{"compound": "monoclinic GdBrF2", "space_group": "P21/m, monoclinic", "method": "an estimate of Ce³⁺'s light (r2SCAN+U ΔSCF and a learned potential's force constants, scaled to measurement)", "estimated energy of Ce³⁺'s 5d-4f emission [eV]": 4.18}
{"compound": "monoclinic Bi24PtSb7Se48", "space_group": "Cm, monoclinic", "method": "r2SCAN+rVV10", "remark": "the magnetic order is undecided", "magnetic moment [μB per atom]": 0.0}